DFT results

Formula  Symmetry  System  Functional  Remark  Result
Ba2SrCaSb2O  Immm  electron transport  r²SCAN+SOC  The undoped crystal's own electrons and holes change the coefficient by 10 μV/K or more up to 10¹⁸ per cm³ at 900 K, and the second set's often at heavier doping and lower temperature too. Those values hang on the gap, and on giving electrons and holes the same relaxation time. r2SCAN usually makes a gap too narrow. HSE06 gives these bands a gap of 0.76 eV  Seebeck coefficient S at T = 600 K and doping concentration 1e+18 cm⁻³ -414 μV K⁻¹; Seebeck coefficient S at T = 600 K and doping concentration 1e+19 cm⁻³ -229 μV K⁻¹; Seebeck coefficient S at T = 600 K and doping concentration 1e+20 cm⁻³ -85 μV K⁻¹
InSbSe3  Cmc21  holes  r²SCAN+SOC  The undoped crystal's own electrons and holes change the coefficient by 10 μV/K or more up to 10¹⁸ per cm³ at 600 K and up to 10¹⁹ at 900 K, and the second set's often at heavier doping and lower temperature too. Those values, of which some even have their sign reversed, hang on the gap, and on giving electrons and holes the same relaxation time. r2SCAN usually makes a gap too narrow. HSE06 gives these bands a gap of 0.58 eV  Seebeck coefficient S at T = 600 K and doping concentration 1e+18 cm⁻³ 278 μV K⁻¹; Seebeck coefficient S at T = 600 K and doping concentration 1e+19 cm⁻³ 380 μV K⁻¹; Seebeck coefficient S at T = 600 K and doping concentration 1e+20 cm⁻³ 214 μV K⁻¹; Seebeck coefficient S at T = 600 K and doping concentration 1e+21 cm⁻³ 79 μV K⁻¹
SrZn2P2  P-3m1  electron transport  r²SCAN+SOC  The undoped crystal's own electrons and holes change the coefficient by 10 μV/K or more up to 10¹⁸ per cm³ at 900 K, and the second set's often at heavier doping and lower temperature too. Those values hang on the gap, and on giving electrons and holes the same relaxation time. r2SCAN usually makes a gap too narrow. HSE06 gives these bands a gap of 1.45 eV  Seebeck coefficient S at T = 600 K and doping concentration 1e+18 cm⁻³ -626 μV K⁻¹; Seebeck coefficient S at T = 600 K and doping concentration 1e+19 cm⁻³ -429 μV K⁻¹; Seebeck coefficient S at T = 600 K and doping concentration 1e+20 cm⁻³ -239 μV K⁻¹; Seebeck coefficient S at T = 600 K and doping concentration 1e+21 cm⁻³ -87 μV K⁻¹
Cu4CdZnSn2S8  P-42m  electrons  HSE06+SOC  -  Seebeck coefficient S at T = 600 K and doping concentration 1e+18 cm⁻³ -358 μV K⁻¹; Seebeck coefficient S at T = 600 K and doping concentration 1e+19 cm⁻³ -175 μV K⁻¹; Seebeck coefficient S at T = 600 K and doping concentration 1e+20 cm⁻³ -63 μV K⁻¹
Cs2PdI6  Fm-3m  electrons  HSE06+SOC  -  Seebeck coefficient S at T = 600 K and doping concentration 1e+18 cm⁻³ -279 μV K⁻¹; Seebeck coefficient S at T = 600 K and doping concentration 1e+19 cm⁻³ -326 μV K⁻¹; Seebeck coefficient S at T = 600 K and doping concentration 1e+20 cm⁻³ -161 μV K⁻¹; Seebeck coefficient S at T = 600 K and doping concentration 1e+21 cm⁻³ -41 μV K⁻¹
olivine-type LiScSiO4  -  holes  r²SCAN+SOC  -  Seebeck coefficient S at T = 600 K and doping concentration 1e+18 cm⁻³ 803 μV K⁻¹; Seebeck coefficient S at T = 600 K and doping concentration 1e+19 cm⁻³ 605 μV K⁻¹; Seebeck coefficient S at T = 600 K and doping concentration 1e+20 cm⁻³ 406 μV K⁻¹; Seebeck coefficient S at T = 600 K and doping concentration 1e+21 cm⁻³ 204 μV K⁻¹
Sr2CaMoO6  Fm-3m  holes  r²SCAN+SOC  -  Seebeck coefficient S at T = 600 K and doping concentration 1e+18 cm⁻³ 820 μV K⁻¹; Seebeck coefficient S at T = 600 K and doping concentration 1e+19 cm⁻³ 622 μV K⁻¹; Seebeck coefficient S at T = 600 K and doping concentration 1e+20 cm⁻³ 424 μV K⁻¹; Seebeck coefficient S at T = 600 K and doping concentration 1e+21 cm⁻³ 228 μV K⁻¹
PdS2  C2/m  electron transport  HSE06+SOC  -  Seebeck coefficient S at T = 600 K and doping concentration 1e+18 cm⁻³ -641 μV K⁻¹; Seebeck coefficient S at T = 600 K and doping concentration 1e+19 cm⁻³ -445 μV K⁻¹; Seebeck coefficient S at T = 600 K and doping concentration 1e+20 cm⁻³ -253 μV K⁻¹; Seebeck coefficient S at T = 600 K and doping concentration 1e+21 cm⁻³ -100 μV K⁻¹
MgMoTeO6  P21212  holes  r²SCAN+SOC  -  Seebeck coefficient S at T = 600 K and doping concentration 1e+18 cm⁻³ 834 μV K⁻¹; Seebeck coefficient S at T = 600 K and doping concentration 1e+19 cm⁻³ 636 μV K⁻¹; Seebeck coefficient S at T = 600 K and doping concentration 1e+20 cm⁻³ 437 μV K⁻¹; Seebeck coefficient S at T = 600 K and doping concentration 1e+21 cm⁻³ 238 μV K⁻¹
Ca2WO5  P21/c  electron transport  r²SCAN+SOC  -  Seebeck coefficient S at T = 600 K and doping concentration 1e+18 cm⁻³ -775 μV K⁻¹; Seebeck coefficient S at T = 600 K and doping concentration 1e+19 cm⁻³ -576 μV K⁻¹; Seebeck coefficient S at T = 600 K and doping concentration 1e+20 cm⁻³ -379 μV K⁻¹; Seebeck coefficient S at T = 600 K and doping concentration 1e+21 cm⁻³ -185 μV K⁻¹
Ta2FePtSn2  I-42d  electrons  HSE06+SOC  -  Seebeck coefficient S at T = 600 K and doping concentration 1e+18 cm⁻³ -594 μV K⁻¹; Seebeck coefficient S at T = 600 K and doping concentration 1e+19 cm⁻³ -397 μV K⁻¹; Seebeck coefficient S at T = 600 K and doping concentration 1e+20 cm⁻³ -212 μV K⁻¹; Seebeck coefficient S at T = 600 K and doping concentration 1e+21 cm⁻³ -93 μV K⁻¹
monoclinic AgSCN  -  holes  HSE06+SOC  -  Seebeck coefficient S at T = 600 K and doping concentration 1e+18 cm⁻³ 653 μV K⁻¹; Seebeck coefficient S at T = 600 K and doping concentration 1e+19 cm⁻³ 455 μV K⁻¹; Seebeck coefficient S at T = 600 K and doping concentration 1e+20 cm⁻³ 260 μV K⁻¹; Seebeck coefficient S at T = 600 K and doping concentration 1e+21 cm⁻³ 93 μV K⁻¹
Cu2GaBS4  I-4  electrons  r²SCAN+SOC  -  Seebeck coefficient S at T = 600 K and doping concentration 1e+18 cm⁻³ -622 μV K⁻¹; Seebeck coefficient S at T = 600 K and doping concentration 1e+19 cm⁻³ -425 μV K⁻¹; Seebeck coefficient S at T = 600 K and doping concentration 1e+20 cm⁻³ -240 μV K⁻¹; Seebeck coefficient S at T = 600 K and doping concentration 1e+21 cm⁻³ -105 μV K⁻¹
ordered Mg2Sn0.5Ge0.5  R-3m  electron transport  r²SCAN+SOC  The undoped crystal's own electrons and holes change the coefficient by 10 μV/K or more up to 10¹⁹ per cm³ at 300 K, up to 10¹⁹ at 600 K and up to 10²⁰ at 900 K, and the second set's often at heavier doping and lower temperature too. Those values hang on the gap, and on giving electrons and holes the same relaxation time. r2SCAN usually makes a gap too narrow. HSE06 gives these bands a gap of 0.13 eV  Seebeck coefficient S at T = 600 K and doping concentration 1e+18 cm⁻³ -68 μV K⁻¹; Seebeck coefficient S at T = 600 K and doping concentration 1e+19 cm⁻³ -136 μV K⁻¹; Seebeck coefficient S at T = 600 K and doping concentration 1e+20 cm⁻³ -182 μV K⁻¹; Seebeck coefficient S at T = 600 K and doping concentration 1e+21 cm⁻³ -83 μV K⁻¹
Bi2Ge2S5  P-3m1  holes  HSE06+SOC  -  Seebeck coefficient S at T = 600 K and doping concentration 1e+18 cm⁻³ 615 μV K⁻¹; Seebeck coefficient S at T = 600 K and doping concentration 1e+19 cm⁻³ 462 μV K⁻¹; Seebeck coefficient S at T = 600 K and doping concentration 1e+20 cm⁻³ 270 μV K⁻¹; Seebeck coefficient S at T = 600 K and doping concentration 1e+21 cm⁻³ 102 μV K⁻¹
C4H8BNaO4  C2/c  holes  HSE06+SOC  -  Seebeck coefficient S at T = 600 K and doping concentration 1e+18 cm⁻³ 732 μV K⁻¹; Seebeck coefficient S at T = 600 K and doping concentration 1e+19 cm⁻³ 533 μV K⁻¹; Seebeck coefficient S at T = 600 K and doping concentration 1e+20 cm⁻³ 335 μV K⁻¹; Seebeck coefficient S at T = 600 K and doping concentration 1e+21 cm⁻³ 136 μV K⁻¹
Hf2Ni2GaBi  I-42d  holes  r²SCAN+SOC  The undoped crystal's own electrons and holes change the coefficient by 10 μV/K or more up to 10¹⁹ per cm³ at 600 K and up to 10²⁰ at 900 K, and the second set's often at heavier doping and lower temperature too. Those values, of which some even have their sign reversed, hang on the gap, and on giving electrons and holes the same relaxation time. HSE06 gives these bands a gap of 0.42 eV  Seebeck coefficient S at T = 600 K and doping concentration 1e+18 cm⁻³ 30 μV K⁻¹; Seebeck coefficient S at T = 600 K and doping concentration 1e+19 cm⁻³ 434 μV K⁻¹; Seebeck coefficient S at T = 600 K and doping concentration 1e+20 cm⁻³ 298 μV K⁻¹; Seebeck coefficient S at T = 600 K and doping concentration 1e+21 cm⁻³ 120 μV K⁻¹
Bi3ScO7  C2221  holes  HSE06+SOC  -  Seebeck coefficient S at T = 600 K and doping concentration 1e+18 cm⁻³ -87 μV K⁻¹; Seebeck coefficient S at T = 600 K and doping concentration 1e+19 cm⁻³ -58 μV K⁻¹; Seebeck coefficient S at T = 600 K and doping concentration 1e+20 cm⁻³ 144 μV K⁻¹; Seebeck coefficient S at T = 600 K and doping concentration 1e+21 cm⁻³ 119 μV K⁻¹
InB5O8(OH)2  C2  holes  HSE06+SOC  The holes are so heavy that they may hop rather than move in bands, which the calculation assumes  Seebeck coefficient S at T = 600 K and doping concentration 1e+18 cm⁻³ 832 μV K⁻¹; Seebeck coefficient S at T = 600 K and doping concentration 1e+19 cm⁻³ 633 μV K⁻¹; Seebeck coefficient S at T = 600 K and doping concentration 1e+20 cm⁻³ 435 μV K⁻¹; Seebeck coefficient S at T = 600 K and doping concentration 1e+21 cm⁻³ 235 μV K⁻¹
Ta2PdSe6  C2/m  electron transport  r²SCAN+SOC  The undoped crystal's own electrons and holes change the coefficient by 10 μV/K or more up to 10²¹ per cm³ at 300 K, up to 10²¹ at 600 K and up to 10²¹ at 900 K, and the second set's often at heavier doping and lower temperature too. Those values hang on the overlap, and on giving electrons and holes the same relaxation time. r2SCAN can close a real gap. HSE06 gives these bands no gap  Seebeck coefficient S at T = 600 K and doping concentration 1e+18 cm⁻³ -15 μV K⁻¹; Seebeck coefficient S at T = 600 K and doping concentration 1e+19 cm⁻³ -15 μV K⁻¹; Seebeck coefficient S at T = 600 K and doping concentration 1e+20 cm⁻³ -16 μV K⁻¹; Seebeck coefficient S at T = 600 K and doping concentration 1e+21 cm⁻³ -17 μV K⁻¹
BaMgTe2O7  Ama2  electrons  r²SCAN+SOC  -  Seebeck coefficient S at T = 600 K and doping concentration 1e+18 cm⁻³ -646 μV K⁻¹; Seebeck coefficient S at T = 600 K and doping concentration 1e+19 cm⁻³ -447 μV K⁻¹; Seebeck coefficient S at T = 600 K and doping concentration 1e+20 cm⁻³ -250 μV K⁻¹; Seebeck coefficient S at T = 600 K and doping concentration 1e+21 cm⁻³ -65 μV K⁻¹
BaAg2SnS4  I222  holes  HSE06+SOC  -  Seebeck coefficient S at T = 600 K and doping concentration 1e+18 cm⁻³ 489 μV K⁻¹; Seebeck coefficient S at T = 600 K and doping concentration 1e+19 cm⁻³ 294 μV K⁻¹; Seebeck coefficient S at T = 600 K and doping concentration 1e+20 cm⁻³ 122 μV K⁻¹
TcP3  Pnma  holes  HSE06+SOC  -  Seebeck coefficient S at T = 600 K and doping concentration 1e+18 cm⁻³ 653 μV K⁻¹; Seebeck coefficient S at T = 600 K and doping concentration 1e+19 cm⁻³ 456 μV K⁻¹; Seebeck coefficient S at T = 600 K and doping concentration 1e+20 cm⁻³ 265 μV K⁻¹; Seebeck coefficient S at T = 600 K and doping concentration 1e+21 cm⁻³ 111 μV K⁻¹
ilmenite CdTiO3  R-3  electron transport  r²SCAN+SOC  -  Seebeck coefficient S at T = 600 K and doping concentration 1e+18 cm⁻³ -784 μV K⁻¹; Seebeck coefficient S at T = 600 K and doping concentration 1e+19 cm⁻³ -585 μV K⁻¹; Seebeck coefficient S at T = 600 K and doping concentration 1e+20 cm⁻³ -387 μV K⁻¹; Seebeck coefficient S at T = 600 K and doping concentration 1e+21 cm⁻³ -188 μV K⁻¹